formula  system  functional  remark  log10 of the rate constant in s⁻¹ for reaction from the adsorbed state at 25 °C  log10 of the rate constant in s⁻¹ for reaction from the adsorbed state at 250 °C  log10 of the rate constant in s⁻¹ for reaction from the adsorbed state at 600 °C
a-SiO₂ (1.4 free OH nm⁻²)  etch step (*O)3Si(OH) + HF(g) + H2O(g) → (*O)3SiF + H2O(g) + H2O(g) (HF replacing OH, with H2O as the proton's relay), Si site with initial Si-O bond lengths of 1.62, 1.63, 1.65 and 1.66 Å, cleavage of the 1.62 Å bond, 1.45 nm² surface cell  transition-state theory on r2SCAN+rVV10  this method missed its lab check on barriers; one patch of a glass that a learned potential made; one site of one small amorphous model; the products lie above the transition state; the surface is metastable, as it has a lower form  1.4  5.6  7.8